First-principles data

gallium aluminum phosphide (GaAl<sub>3</sub>P<sub>4</sub>) (No. 215), interstitial chlorine (Cl<sub>i</sub>), ordered alloy by r2SCAN with HSE06 band edges (remark: a lower state may be missing) => charge-state transition level (+/-) referenced to the VBM 1.39 eV, charge-state transition level (+/-) under the CBM 0.92 eV